With PET-OMAD-S (machine-learned potential), we obtain for K2Na2MgZn3P4 (Fmm2) a volume per atom of 21.1 Å^3/atom.
Calculations on CsZnAs (P-6m2) with r²SCAN yield an electron band mass of 0.09 m_0.
Calculations on PdAu3N (Pm-3m) with r²SCAN yield a volume per atom of 15.7 Å^3/atom.
With GGA-PBEsol, we obtain for Ag2Sr2PAs (P-6m2) (pressurized to 2 GPa) a minimum optical phonon frequency ω_min at the Γ point (imaginary modes negative) of 57.03 cm-1.
With GGA-PBEsol, we obtain for Pt3Ru (P4/mmm) a volume per atom of 14.6 Å^3/atom.
Calculations on Ga5Ti3 (Pmmm) with HSE yield an enthalpy of formation of -0.49 eV atom⁻¹.
Calculations on NiAs-type SnPt (+1.5% biaxial strain parallel to (0001)) with DFT-LDA yield a density of states N(E) averaged over approximately E_F ± 0.2 eV of 0.387 states/eV per atom and an average Fermi velocity of 9.449 10⁵ m/s.
Calculations on PdMgSrGe2 (I-4m2) ([100]–[001] shear strain: +3%) with r²SCAN yield an average nearest-neighbor distance of 2.709 Å, a minimum first-shell coordination distance d_min of Ge of 2.509 Å and a maximum distance from Ge to its first-shell neighbors of 2.680 Å.
With HSE, we obtain for K2NaTa3O9 (P-3m1) a lattice parameter along the a axis of 5.617 Å, a lattice constant c of 6.875 Å, a calculated density of 6.966 g cm⁻³ and an average nearest-neighbor distance of 2.148 Å.
Calculations on SiSe2 (I-42d) with GGA-PBEsol yield a bulk modulus K of 23 GPa.
Calculations on Cd3HgO4 (Pmmm) with DFT-LDA (remark: without LO-TO splitting) yield an ω_max(Γ) of 388 cm-1.
Calculations on SrNaP (F-43m) with rMGGAC yield an electron band mass of 0.83 m_0.